compound	functional	shortest bond from adsorbate Al to surface Ru [Å]	shortest bond from adsorbate Al to surface Al [Å]	shortest bond from adsorbate N to surface Ru [Å]	Al-N bond length within the adsorbate [Å]	C-N bond length within the adsorbate [Å]	Al-F bond length within the adsorbate [Å]
Al(N(CH3)2)F/RuAl(110) (Al/Ru termination)	rev-vdW-DF2	2.41	2.97	2.22	1.91	1.48	1.68